Calculated properties

MgHgSn<sub>2</sub>P<sub>4</sub> in I-4 by r²SCAN+rVV10 and r²SCAN → largest longitudinal e 0.15 C/m², largest longitudinal d 1.8 pC/N, largest shear d 3.5 pC/N, size of hydrostatic d 0.0 pC/N, largest longitudinal g 14.6 mV m/N, largest thickness coupling k2 0.1 %
EuIr<sub>2</sub>P<sub>2</sub> in P3<sub>2</sub>21 by r²SCAN and PBEsol+U → largest longitudinal e 0.87 C/m², largest longitudinal d 12.8 pC/N, largest shear d 27.1 pC/N, size of hydrostatic d 0.0 pC/N, largest longitudinal g 30.7 mV m/N, largest thickness coupling k2 1.0 %
Y3MnAlS7 in P63, hexagonal by r²SCAN and HSE06 → largest longitudinal e 1.14 C/m², largest longitudinal d 13.5 pC/N, largest shear d 12.6 pC/N, size of hydrostatic d 7.7 pC/N, largest longitudinal g 83.8 mV m/N, largest thickness coupling k2 8.0 %
KMn(CO<sub>3</sub>)F in P-6c2 by r²SCAN+U and HSE06 → largest longitudinal e 0.15 C/m², largest longitudinal d 3.8 pC/N, largest shear d 7.7 pC/N, size of hydrostatic d 0.0 pC/N, largest longitudinal g 58.9 mV m/N, largest thickness coupling k2 0.5 %
CaInVF<sub>6</sub> in P312 by r²SCAN+U and HSE06 → largest longitudinal e 0.50 C/m², largest longitudinal d 30.9 pC/N, largest shear d 64.1 pC/N, size of hydrostatic d 0.0 pC/N, largest longitudinal g 257 mV m/N, largest thickness coupling k2 4.1 %
Lu15ScO24 in C2 by r2SCAN meta-GGA → largest longitudinal e 0.06 C/m², largest longitudinal d 0.2 pC/N, largest shear d 0.4 pC/N, size of hydrostatic d 0.2 pC/N, largest longitudinal g 2.1 mV m/N, largest thickness coupling k2 0.0 %
cubic Cr<sub>3</sub>B<sub>7</sub>O<sub>13</sub>Cl boracite by r²SCAN+U and HSE06 → largest longitudinal e 1.18 C/m², largest longitudinal d 6.9 pC/N, largest shear d 11.9 pC/N, size of hydrostatic d 0.0 pC/N, largest longitudinal g 50.1 mV m/N, largest thickness coupling k2 3.8 %
Sr6AlMo3O14 in C2 by r²SCAN+U and HSE06 → largest longitudinal e 0.21 C/m², largest longitudinal d 1.0 pC/N, largest shear d 2.4 pC/N, size of hydrostatic d 0.8 pC/N, largest longitudinal g 6.0 mV m/N, largest thickness coupling k2 0.1 %